DFT results

Crystal  Space group  Case  Functional  Remark  Highest zone-center phonon [cm⁻¹]
Mg2Cd3Se3Te2  R3m  -1.2% uniaxial strain along [0001]  PBEsol  without LO-TO splitting  311
NaAg₃HfSe₄  P4̄3m  -  LDA  without LO-TO splitting  251
Cd₂Zn₂SSe₃  P3m1  -  HSE06  without LO-TO splitting  309
TiCuAl₅  P4/mmm  -  PBEsol  without LO-TO splitting  350
HfRu₂P₂  I4/mmm  -  MACE-MPA-0 (machine-learned potential)  without LO-TO splitting  468
In₃Al₂As₃P₂  R3m  -  PET-OMat-S+D3(BJ) (machine-learned potential)  without LO-TO splitting  424
Ba₂ScBiO₆  R3̄  +2% biaxial strain in (0001), no Poisson relaxation  SevenNet-0 (machine-learned potential)  without LO-TO splitting  596
MgHgSe2  I-42d  -1% uniaxial strain along [001]  r²SCAN  without LO-TO splitting  287